orthorhombic V$_{2}$S$_{5}$ [Cmmm, no. 65], under an applied pressure of 0.5 GPa
functional: LDA
remark: doubtful
volume: 20.3 Å³/atom

Bi3Sb5 [R3m]
functional: GGA-PBE
lattice constant a: 8.898 Å
lattice constant c: 11.84 Å
density: 7.584 g/cm³
mean distance to the nearest neighbour: 2.979 Å

MgZnO2 [C2/c]
functional: SevenNet-l3i5+D3(BJ) (machine-learned potential)
volume: 9.7 Å³/atom

monoclinic VLiI$_{2}$F [P2/m, no. 10]
functional: GGA-PBEsol
largest spin moment on one atom: 2.011 μB

hexagonal TiMoCo$_{6}$ [P-6m2, no. 187], (0001) plane strained biaxially by -1.2%
functional: r²SCAN
lattice constant a: 4.975 Å
lattice constant c: 4.084 Å
density: 9.437 g/cm³
mean distance to the nearest neighbour: 2.416 Å
shortest distance from Mo to its first shell of neighbours: 2.488 Å
longest distance from Mo to its first shell of neighbours: 2.524 Å

rhombohedral AgSbTi$_{2}$O$_{6}$ [R3, no. 146]
functional: GGA-PBE
mean electron mass: 1.31 m_e

orthorhombic HfSn$_{3}$O$_{8}$ [C222, no. 21], (001) plane strained biaxially by -1.5%
functional: mBJ
mean electron mass: 0.42 m_e

tetragonal BaSrTiSnO$_{6}$ [I-4, no. 82]
functional: MACE-MPA-0 (machine-learned potential)
volume: 13.4 Å³/atom

orthorhombic ZrTi$_{3}$O$_{8}$ [C222, no. 21], (100) plane strained biaxially by +1.2%
functional: rigid-ion Morse (force field)
energy relative to the unstrained cell: 2.973 meV/atom
mean in-plane stress, positive in tension: 3.225 GPa

rhombohedral ScVC$_{2}$ [R-3m, no. 166], (0001) plane strained biaxially by +1.5%
functional: GGA-PBE
lattice constant a: 3.120 Å
lattice constant c: 15.27 Å
density: 4.642 g/cm³
mean distance to the nearest neighbour: 2.169 Å
shortest distance from V to its first shell of neighbours: 2.129 Å
longest distance from V to its first shell of neighbours: 2.129 Å

Co2NiSn [F-43m]
functional: PW91
net moment: 0.67 μB/atom

trigonal SbTaS$_{4}$ [P3m1, no. 156]
functional: PBE+D3(BJ)
volume: 20.8 Å³/atom

tetragonal Al$_{2}$PSb [P4/mmm, no. 123]
functional: GGA-PBEsol
density: 4.336 g/cm³
mean distance to the nearest neighbour: 2.696 Å
lattice constant a: 3.832 Å
lattice constant c: 5.391 Å
mean distance from the Al site to its 6 nearest neighbours: 2.705 Å

MoS2, sheet, on the lattice of TaS2
functional: GGA-PBE
electron affinity: 5.00 eV

hexagonal W$_{3}$MoSe$_{8}$ [P-6m2, no. 187], at the lattice parameters of W$_{3}$MoS$_{8}$
functional: rVV10
elastic constant C13: 53.48 GPa
elastic constant C33: 168.7 GPa
elastic constant C44: 43.18 GPa
Poisson's ratio (Hill average): 0.253

NiW [Pmm2]
functional: GGA-PBEsol
density of states within about 0.2 eV of the Fermi level: 0.897 states/eV per atom